Calculated properties

crystal & case & method & remark & result \\
\hline
W(110)/m-HfO2(010)/W(110) stack with 5.6 extra O atoms per nm² & added O atom (bonded to 5 W at 1.96 to 2.32 Å; 3.5 Å into the electrode from the electrode's outer plane) at interstitial O (3.5 Å into the electrode from the electrode's outer plane) in a stack & LAK ΔSCF on r²SCAN geometries & atoms' shifts narrowly missed their lab check; one small model of the interface & core-level O 1s binding energy (from the Fermi level, calibrated to one measured line) 532.03 eV \\
(101) face of alpha-cristobalite SiO2 carrying 4.9 hydroxyls per square nanometre as single silanols & O atom (in a molecule with no bond to the surface; bonded to C and Si; accepting an H bond from O; one of 3 alike) of intact adsorbed SiPh(OMe)3, coverage = 0.61/nm2 & HSE06 ΔSCF on r²SCAN+rVV10 geometries & its lab check passed, but had no case like this & core-level O 1s binding energy (from the vacuum level of the adsorbate-free surface, calibrated to one measured line) 538.56 eV; core-level O 1s binding-energy shift (relative to the substrate's own line) 0.61 eV \\
Ir(111) slab with a p(2×2) array of O adatoms in threefold fcc positions (¼ monolayer) & surface O atom (bonded to 3 Ir, and to Zr of the adsorbate; 0.1 Å above the adsorbate-free surface's top heavy atom) beside intact adsorbed ZrCl4, coverage = 0.98/nm2 & PBEsol ΔSCF on r²SCAN+rVV10 geometries & its lab check passed, but had no case like this & core-level O 1s binding energy (from the Fermi level, calibrated to one measured line) 530.76 eV \\
HfO2(001) (monoclinic, aminated, 3.8 bridging NH2 + 3.8 bridging OH per nm²) & surface O atom (bonded to H and 2 Hf; donating an H bond to Br; 0.4 Å below the adsorbate-free surface's top heavy atom) beside reacted HBr (split into Br (on Hf) and H (on O)), coverage = 0.95/nm2 & r²SCAN ΔSCF on r²SCAN+rVV10 geometries & its lab check passed, but had no case like this; the surface is metastable, as it has a lower form; other products may be lower & core-level O 1s binding energy (from the vacuum level of the adsorbate-free surface, calibrated to one measured line) 536.11 eV; core-level O 1s binding-energy shift (relative to the substrate's own line) 1.40 eV; initial-state part of the O 1s shift (relative to the substrate's own line) 0.59 eV; final-state (screening) part of the O 1s shift (relative to the substrate's own line) 0.81 eV \\
adsorbate-free Mo (110) facet & O atom (bonded to C, and to 2 Mo of the surface) of intact adsorbed HCOOH, coverage = 0.89/nm2 & RPBE ΔSCF on r²SCAN+rVV10 geometries & - & core-level O 1s binding energy (from the Fermi level, calibrated to one measured line) 531.35 eV \\
adsorbate-free Rh (111) facet & O atom (bonded to 3 Rh of the surface) of reacted O3 (split into O (on Rh) and O2 (on Rh)), coverage = 1.01/nm2 & PBEsol ΔSCF on r²SCAN+rVV10 geometries & other products may be lower & core-level O 1s binding energy (from the Fermi level, calibrated to one measured line) 530.18 eV \\
bare Ru(0001) & O atom (bonded to C and Si, and to Ru of the surface) of intact adsorbed SiMe3(OMe), coverage 0.99 per nm² & RPBE ΔSCF on r²SCAN+rVV10 geometries & its lab check passed, but had no case like this & core-level O 1s binding energy (from the Fermi level, calibrated to one measured line) 532.48 eV \\
hydroxylated monoclinic ZrO2 (-111) facet with 4.5 μ-OH groups per nm² & O atom (in CH3O3S; bonded to S; accepting an H bond from O) of reacted MeSO3H (split into CH3O3S (on Zr) and H (on O)), coverage = 0.75/nm2 & r²SCAN ΔSCF on r²SCAN+rVV10 geometries & its lab check passed, but had no case like this; other products may be lower & core-level O 1s binding energy (from the vacuum level of the adsorbate-free surface, calibrated to one measured line) 537.02 eV; core-level O 1s binding-energy shift (relative to the substrate's own line) 2.35 eV; initial-state part of the O 1s shift (relative to the substrate's own line) 0.97 eV; final-state (screening) part of the O 1s shift (relative to the substrate's own line) 1.38 eV \\